Simulation summary

FeK2O3 in C2/c, #15 by r2SCAN+U => enthalpy of formation -1.61 eV atom⁻¹
Ni2LaAs2 in P4/nmm, #129 by r²SCAN => electric field gradient Vzz at La 0.09 ×10²¹ V/m², asymmetry parameter η of the La EFG tensor 0.00, size of the La NMR quadrupolar coupling CQ 0.431 MHz, highest nuclear quadrupole resonance frequency of lanthanum 0.092 MHz
Bi5GaBa2 in I4mm, #107 by r2SCAN+rVV10 => V/N 35.1 Å3/atom
LiAg3Te2 in C2/m by r²SCAN => V/N 24.5 Å3/atom
Ir2RhFe in I4/mmm, #139 by r²SCAN => R(450 nm) 73 %, R(550 nm) 71 %, R(633 nm) 70 %, R(650 nm) 70 %
InBa2SbO in P2_1/m, #11 by r2SCAN+rVV10 shifted to the HSE06 gap => refractive index at 589 nm at 47° to the c axis 2.87, refractive index at 589 nm in a direction 32° from the a axis 3.38, index of refraction along b at a wavelength of 589 nm 3.83
Y12Ni5Al in Immm by r²SCAN => C_abs/V of a small sphere in water (400–700 nm) 18 μm²/μm³, C_abs/V of a small sphere in water (700–1350 nm) 5.2 μm²/μm³
SrLa3Ni in Pm-3m by r²SCAN => Drude plasma energy ħΩ_p 3.27 eV, root mean square (RMS) electron velocity on the Fermi surface 3.16 ×10⁵ m/s, ρ·λ 15.8 ×10⁻¹⁶ Ω m², current spin polarisation P -22 %
InBiTl2Br6 in R3, #146 by HSE => calculated energy band gap 2.53 eV
PtGeTe in Pca2_1, #29 by r²SCAN => compression modulus 119 GPa
GdMgZn2 in Fm-3m by r²SCAN => V/N 19.9 Å3/atom
PH2F3 in Cmc2_1, #36 by r2SCAN+rVV10 => mean atoms-in-molecules (AIM) charge on P 3.49 e, mean atoms-in-molecules (AIM) charge on H -0.51 e, mean atoms-in-molecules (AIM) charge on F -0.82 e